Calculated properties

With r²SCAN, we obtain for a (010)-oriented ordered Ga₀.₂Al₀.₈As surface (space group Cm) (6.0 Å slab) an IP of 5.58 eV.